Calculations on the (110) surface of Ga3As2Sb (space group Cmc21) (8.1 Å film) with PET-OMat-S (machine-learned potential) yield a surface energy of 0.42 J/m².

With DFT (PBEsol), we obtain for the (110) surface plane of InNbTi2 (space group Fm-3m, no. 225) (film 11.6 angstroms in thickness) a surface energy of 1.96 J/m².

Calculations on the (100) surface of LaGa3Al (space group I4mm) (4.5 Å film) with r2SCAN meta-GGA yield a surface energy of 0.84 J/m².

With r2SCAN meta-GGA, we obtain for the (100) surface plane of AgGa2La2 (space group P4/mbm, no. 127) (film 14.2 angstroms in thickness) a surface energy of 1.02 J/m².

With SOGGA, we obtain for the (11-20) surface of Sc4Ru2ZnGa (space group R-3m) (11.4 Å film) (remark: doubtful: it includes the strain energy of another functional's geometry) a surface energy of 1.68 J/m².

Calculations on the (10-10) surface plane of As2GaIn2Sb (space group P-3m1, no. 164) (film 13.6 angstroms in thickness) with HSE06 hybrid DFT (remark: doubtful: it includes the strain energy of another functional's geometry) yield a surface energy of 0.59 J/m².

Calculations on the (110) surface plane of Co5Ga4Ge (space group P4/mmm, no. 123) (film 8.0 angstroms in thickness) with HSE06 hybrid DFT (remark: doubtful: it includes the strain energy of another functional's geometry) yield a surface energy of 0.94 J/m².

Calculations on the (010) surface plane of P6Sc5Zr (space group C2/m, no. 12) (film 5.6 angstroms in thickness) with r²SCAN+SOC (remark: doubtful: it includes the strain energy of another functional's geometry) yield a surface energy of 1.72 J/m².